Computed values

Crystal & Space group & Case & Method & Remark & Result \\
\hline
LaZnHfAs3 & P21/m & - & HSE06 & - & average volume per atom 23.0 Å³ per atom \\
Sb2CrO2S3 & I4/mmm & - & r2SCAN & - & average volume per atom 16.0 Å³ per atom \\
rhombohedral beryllium mercury zinc telluride (BeHg$_2$ZnTe$_4$) & R3m & +2.4% biaxial strain in (10$\bar{1}$0), no Poisson relaxation & GW (G0W0 from r2SCAN) & - & computed minimum direct band gap 0.552 eV \\
orthorhombic BeZnSeTe & Pmm2 & - & r2SCAN & - & average volume per atom 22.7 Å³ per atom \\
tetragonal strontium cadmium sulfide (SrCd$_3$S$_4$) & P4/mmm & lattice fixed to that of SrCa$_3$S$_4$ & LC-ωPBE & - & computed minimum direct band gap 6.341 eV \\
tetragonal Ta-Nb-W-Zn compound TaNbWZn & I4/mmm & - & N12 & - & polycrystalline P-wave velocity 4.678 km s⁻¹; speed of sound (shear waves, polycrystal) 2.323 km s⁻¹; Debye temperature derived from elastic moduli 306.4 K \\
RuLaBa$_{2}$O$_{6}$ & No. 2 & pressurized to 4 GPa & B3PW91 & not the ground state & computed energy gap 2.34 eV \\
YSeO3F & P21/m & +1.5% uniaxial strain along [100] & SCAN0 & - & computed energy gap 6.40 eV \\